DFT results

Cl/Si(001)-(2×1) with ε∥ = −1.5%, reaction GeH4(g) + Cl* → H* + GeH3Cl(g) (exchange with a surface group; the two bonds swap partners) at a surface Si atom, periodic surface cell, 2.29 nm² by r2SCAN+rVV10 (remark: not checked against measurements; includes a rearrangement after desorption) => overall kinetic barrier for reaction and desorption (largest cumulative climb between any state and a later one) 1.70 eV